Computed values

GGA-PBEsol predicts that orthorhombic Na2K2GeSe4 (Fddd) (remark: doubtful: it includes the strain energy of another functional's geometry) has a formation energy of -0.91 eV per atom.

GGA-PBEsol predicts that KLaH2 (P-3m1) has a formation energy of -0.22 eV per atom.

PBE+D3(BJ) predicts that cubic hafnium oxide has a formation energy of -3.45 eV per atom. Experiment gives HfO2 (phase not stated) a formation enthalpy of -273.6 kcal/mol (298.15 K, combustion calorimetry).

rVV10 predicts that rhombohedral Zr2Si4C5 (R-3m) has a formation energy of -0.17 eV per atom.

GGA-PBE gives orthorhombic Cr3Mo3C4 (Amm2) a formation energy of 0.19 eV per atom.

GGA-PBE gives trigonal Pb2GeSe3 (P3m1) (P3m1 order with 33% unlike pairs) a formation energy of -0.43 eV per atom.

RPBE gives orthorhombic SnGeSSe (Pmn21) (remark: doubtful: it includes the strain energy of another functional's geometry) a formation energy of -0.26 eV per atom.

rev-vdW-DF2 predicts that orthorhombic Mo3ReSe8 (Imm2) has a formation energy of -0.54 eV per atom.

r²SCAN predicts that orthorhombic W2VTaS8 (Pmm2) (remark: doubtful: it includes the strain energy of another functional's geometry) has a formation energy of -0.99 eV per atom.

GGA-PBEsol predicts that Al2GaN2As (P3m1) has a formation energy of -0.65 eV per atom.

r2SCAN+D3(BJ) gives spinel germanium nitride (remark: doubtful: it includes the strain energy of another functional's geometry) a formation energy of -0.16 eV per atom. In the lab, Ge3N4 (phase not stated) shows a formation enthalpy of -61.9 kJ/mol, or -0.0917 eV/atom (298 K).

revTPSS gives tetragonal WHfSi2 (P4/mmm) (remark: doubtful: it includes the strain energy of another functional's geometry) a formation energy of -0.29 eV per atom.

PET-MAD-S 1.6+D3(BJ) (machine-learned potential) gives Bi2Sb2Se3Te3 (Pm) a formation energy of -0.29 eV per atom.

GGA-PBEsol predicts that orthorhombic Zr2PbCaS6 (Pmm2) has a formation energy of -1.32 eV per atom.

LDA gives hexagonal Pd4GeSi (P-6m2) (remark: doubtful: it includes the strain energy of another functional's geometry) a formation energy of -0.46 eV per atom.

GGA-PBEsol gives hexagonal Zn2PCl (P-6m2) a formation energy of -0.28 eV per atom.